Calculated properties

Crystal; Space group; System; Method; Remark; Result
ordered GaSe₀.₅S₀.₅; P6₃mc; 2D sheet, 3 monolayers; PBE+D3; doubtful; E_vac − E_CBM 3.40 eV
In₂CO; R3m; (112̄0) face, d_slab = 5.5 Å; WC; doubtful; work function 4.61 eV